Relaxed structures from a DFT study of the aqueous cleavage of the Si-O bond of Si(OH)3-OSO2OH (a cluster model of SiO2 in sulfuric acid) by H2PO4⁻; 3 further explicit waters

They can include metastable forms and fragments. Learned potentials proposed many of the starting structures.

The reactants' complex (12 H, 14 O, 1 P, 1 S and 1 Si atoms, charge -1, singlet), relaxed in B3LYP-D4 in a continuum of water:
29
pbc="F F F"
O 2.882 -0.368 2.696
S 1.858 0.231 1.87
O 2.156 1.588 1.426
O 0.508 0.095 2.429
O 1.813 -0.669 0.549
Si 1.781 -0.38 -1.095
O 0.63 0.709 -1.464
O 3.267 0.017 -1.617
O 1.424 -1.79 -1.805
O -3.395 -1.994 -2.1
P -2.372 -1.199 -1.39
O -2.996 -0.41 -0.19
O -1.172 -2.05 -0.814
O -1.69 -0.173 -2.38
O -0.85 -2.237 1.709
O 0.262 2.922 -0.1
O -1.672 1.303 1.159
H -0.826 0.217 -2.055
H 0.517 1.597 -1.013
H 3.688 0.834 -1.309
H 0.52 -2.118 -1.607
H -2.413 0.274 0.316
H -1.083 -2.12 0.211
H -1.693 -2.257 2.188
H -0.39 -1.428 2.027
H 0.972 2.757 0.557
H 0.429 3.799 -0.48
H -0.945 0.866 1.654
H -1.21 1.984 0.628

The products' complex (12 H, 14 O, 1 P, 1 S and 1 Si atoms, charge -1, singlet), relaxed in B3LYP-D4 in a continuum of water:
29
pbc="F F F"
O 1.738 1.449 -4.067
S 1.267 0.991 -2.778
O 0.891 2.092 -1.865
O -0.069 0.214 -3.096
O 2.173 0.048 -2.113
Si 1.113 0.565 1.302
O 1.528 0.355 2.855
O 1.524 2.044 0.776
O 1.851 -0.626 0.473
O -0.533 0.396 1.188
P -1.679 -0.139 0.243
O -2.549 -1.09 1.108
O -2.637 1.057 -0.024
O -1.101 -0.767 -0.982
O 0.963 -3.231 0.807
O -1.326 -3.018 2.195
O -1.715 2.885 -1.548
H -0.495 -0.162 -2.242
H -1.107 -2.794 3.113
H 1.349 2.211 -0.182
H 2.013 -0.458 -0.492
H 1.048 0.823 3.556
H -2.274 1.805 -0.634
H 1.334 -2.328 0.68
H 1.664 -3.732 1.251
H -2.051 -1.885 1.557
H -0.45 -3.113 1.726
H -1.706 3.748 -1.105
H -0.767 2.659 -1.701

An intermediate (12 H, 14 O, 1 P, 1 S and 1 Si atoms, charge -1, singlet), relaxed in B3LYP-D4 in a continuum of water:
29
pbc="F F F"
O 2.663 -0.661 -1.51
S 2.002 0.598 -1.895
O 2.862 1.507 -2.634
O 0.756 0.302 -2.664
O 1.583 1.308 -0.603
Si 0.774 0.739 1.042
O 0.112 0.297 2.597
O 1.282 2.201 1.631
O 1.592 -0.701 0.97
O -0.728 0.775 0.255
P -1.802 -0.129 -0.415
O -2.641 -0.916 0.53
O -2.695 0.843 -1.255
O -1.033 -1.096 -1.389
O 0.536 -3.122 1.724
O -1.398 -1.71 2.651
O -1.273 2.133 -2.984
H -0.33 -0.633 -1.95
H -0.794 -0.853 2.727
H 1.73 2.763 0.982
H 2.105 -0.855 0.144
H -0.26 1.041 3.092
H -2.181 1.404 -1.94
H 0.327 -3.627 0.923
H 0.994 -2.303 1.408
H -1.988 -1.489 1.852
H -0.73 -2.409 2.312
H -1.011 3.009 -2.66
H -0.454 1.583 -2.942

An intermediate (12 H, 14 O, 1 P, 1 S and 1 Si atoms, charge -1, singlet), relaxed in B3LYP-D4 in a continuum of water:
29
pbc="F F F"
O 3.425 1.482 -1.873
S 2.168 1.787 -2.576
O 2.352 2.036 -3.997
O 1.407 2.854 -1.897
O 1.289 0.502 -2.47
Si 0.651 -0.267 -0.962
O -0.036 -1.414 -1.937
O 2.168 -0.455 -0.296
O -0.199 1.124 -0.528
O -0.721 0.79 1.985
P -0.553 -0.769 1.902
O -0.074 -1.117 0.498
O 0.431 -1.245 2.992
O -1.883 -1.456 2.258
O -2.971 0.955 -0.923
O 2.822 -1.013 2.248
O -3.846 -0.878 0.825
H -3.356 1.829 -0.759
H -0.54 -2.088 -1.459
H 2.867 0.047 -0.765
H 0.15 1.939 -0.959
H -2.003 1.074 -0.8
H 1.448 -1.163 2.741
H -3.543 -0.195 0.16
H -4.134 -1.644 0.305
H -0.559 1.194 1.077
H 2.665 -0.829 1.282
H 3.294 -1.86 2.281
H -2.718 -1.222 1.649
